DFT results

[RPBE//r²SCAN+rVV10] amorphous SiO2 with a surface OH concentration of 4.1 × 10¹⁴ cm⁻², etch step (*O)2SiF2 + HF(g) + H2O(g) → (*O)SiF3 + *OH + H2O(g) (HF breaking the Si-O back bond, with H2O as the proton's relay), Si site, starting bonds (Å): F 1.58, F 1.58, O 1.59, O 1.61, cell 1.45 nm² (remark: r2SCAN+rVV10 missed its lab check on barriers; one patch of a glass that a learned potential made; one site of one small amorphous model; the reference surface relaxed to a lower form; the surface is metastable, as it has a lower form): barrier for the reverse step, starting from the adsorbed products = 0.82 eV